DFT results

crystal  space group  system  functional  result
In₂TeS  Ima2, No. 46  -  GGA-PBEsol  lattice constant a 6.746 Å; lattice constant b 8.123 Å; lattice constant c 8.098 Å; density 5.827 g/cm³; mean distance to the nearest neighbour 2.796 Å
MgAl₂ZrO₆  I-42m, No. 121  at 5 GPa  GGA-PBEsol  lattice constant a 5.065 Å; lattice constant c 7.163 Å; density 4.799 g/cm³; mean distance to the nearest neighbour 1.902 Å; mean distance from the Mg site to its 20 nearest neighbours 2.775 Å